Compound	Case	Method	Remark	Br(adsorbate)-Zr(surface) bond distance [Å]	min. accepted H-bond length (H···A, donor O) [Å]	Height relative to the topmost heavy atom of the surface before adsorption [Å]
hydroxylated monoclinic ZrO2(-111), with 4.5 bridging OH per nm²	Br atom (bonded to Zr of the surface; accepting 2 H bonds from O) of reacted HBr (split into Br (on Zr) and H (on O)), coverage 0.75 per nm²	r2SCAN+rVV10	other products may be lower	2.79	2.29	1.1